1. MnFe5Al6 [C2/m]: r²SCAN net moment 0.00 μB per atom
2. MgAuZn₂ [I4/mmm, No. 139]: PBEsol net moment 0.00 μB per atom